Q: What does DFT-r2SCAN give for an ordered alloy formed by replacing 1 out of every 8 In atoms with Be in InP [#216] (neutral In7BeP8 cell of symmetry F-43m, in tension along [111], other stresses relaxed)?
A: The shortest Be–P bond length at peak stress among bonds present in the unstrained crystal is 2.16 Å, the length of the longest original Be–P bond at the stress maximum is 3.78 Å, the shortest In–P bond length at peak stress among bonds present in the unstrained crystal is 2.52 Å and the length of the longest original In–P bond at the stress maximum is 2.96 Å.